Cs2UBr6 [Fm-3m], (111) surface, 6.4 Å film by MGGAC → VBM depth below vacuum 6.1 eV
zirconium tin telluride ZrSnTe4 [Cmc2_1, no. 36], ultrathin sheet, 1-layer by r2SCAN+D3(BJ) → VBM depth below vacuum 4.9 eV
SnAt2, Al substitutional on Sn in a sheet, sublattice concentration 1/12 by HISS → VBM depth below vacuum 4.9 eV
SnPtSe4 [C2/m], sheet, 3 layers by HSE06 → VBM depth below vacuum 6.0 eV